According to HSE06 hybrid DFT, a substitutional boron impurity at the tin site in kesterite CZTSe (1 out of 4) has a calculated largest energy gap near the Fermi level of 0.972 eV and a calculated energy of the lowest unoccupied state relative to the highest occupied state of 0.000 eV. As measured, undoped Cu2ZnSnSe4 (kesterite, I-4) has a band gap of 1.0 eV (approximate value).

According to v2-sregTM, the (101) surface of RuPt5 (P4/mmm) (8.0 Å film) has a workfunction of 5.35 eV.

According to HISS+SOC, a neutral missing sulfur atom (site 3 of 7) in ordered Cd0.875Hg0.125S0.875Se0.125 (R3m) (48 atoms per supercell) has a calculated largest energy gap near the Fermi level of 1.504 eV and a calculated energy of the lowest unoccupied state relative to the highest occupied state of 1.504 eV.

At the r2SCAN0 level, a substitutional iron impurity at the chromium site (site 2 of 2) in MnCr2SnO6 (R3) (1 out of 8) shows a calculated energy of the lowest unoccupied state relative to the highest occupied state of 3.819 eV, a cell spin magnetic moment of 6 μB and a highest spin moment of any atom of 4.384 μB.

At the HSE06 hybrid DFT level, Sn substituting for Mg (site 1 of 2) in Mg3Sc4Se8 (C2/m) (1 in 6) shows a mean density of states in a window of roughly ±0.4 eV centred on E_F of 0.256 states/eV per atom.

According to LAK, Zr3Ti2NbSn2Pb (Amm2) has a mean density of states in a window of roughly ±0.4 eV centred on E_F of 0.597 states/eV per atom.

According to r2SCAN meta-GGA, a substitutional indium impurity at the zinc site (site 1 of 2) in rhombohedral zinc germanate (1 out of 12) has a unit-cell edge length a of 14.33 Å, a unit-cell parameter c of 9.597 Å, an average distance from the dopant site to its 4 nearest neighbors of 2.069 Å and a relative variation of the volume per atom of 1.991 %.

According to r2SCAN meta-GGA, a sheet of Ga2TeS (remark: doubtful) has a CBM depth below vacuum of 3.70 eV.

At the r2SCAN+SOC level, a neutral Ge vacancy (site 2 of 2) in Sr2AuGe3 (Fmmm) (24-atom cell, from the pure elements) (remark: doubtful: it includes the strain energy of another functional's geometry) shows an E_f of 1.57 eV.

According to HSE06 hybrid DFT, a neutral rubidium interstitial in RbMg4Sb3 (R-3m) (relative to the pure elements, supercell of 32 atoms) (remark: doubtful: it includes the strain energy of another functional's geometry) has an E_f of 1.87 eV.

According to PET-OMat-S (machine-learned potential), a neutral H interstitial in NbW5Mo2 (C2/m) (24-atom cell, from the pure elements) has an E_f of 0.46 eV.

At the HSE06 hybrid DFT level, a neutral missing scandium atom (14-fold site) in Sc6PtSn2 (P31m) (27 atoms per supercell) shows a mean density of states in a window of roughly ±0.4 eV centred on E_F of 0.785 states/eV per atom.

According to rVV10, a neutral missing sulfur atom (site 3 of 4) in TaNb2MoS8 (Pmm2) (relative to the pure elements, supercell of 24 atoms) has an E_f of 3.12 eV.

According to HSE06 hybrid DFT, Ti4In(010) surface (Immm) (slab thickness = 7.8 Å) has a mean density of states in a window of roughly ±0.2 eV centred on E_F of 1.096 states/eV per atom.

According to r2SCAN+D3(BJ), SrHOBr(11-20) surface (P63mc) (slab thickness = 4.1 Å) has a specific surface energy of 0.52 J/m2.

At the PET-OMat-S (machine-learned potential) level, a substitutional antimony impurity at the tellurium site (site 3 of 3) in Cu2SiTe3 (Cc) (1 out of 18) shows an energy of substitution of 0.77 eV.